Calculated properties

InGaZnO₄ with an amorphous structure, O atom (neighbours Ga at 1.81 Å (which has 4 O), In at 2.06 Å (5 O), In at 2.14 Å (5 O); 2.72 Å from the defect) at interstitial H (charge -1; as H on metal; nearest metals In at 1.8 Å, In at 2.0 Å, Ga at 3.0 Å, Ga at 3.0 Å and In at 3.1 Å) by r2SCAN ΔSCF (remark: not checked against measurements; a learned potential made the glass; usually not the lowest form at this charge; includes a lasting rearrangement of the glass; without the cell's charged background, about 0.2 eV higher per unit of positive charge) → O 1s chemical shift in binding energy, referenced to the average of all O sites in the defect-free film -0.38 eV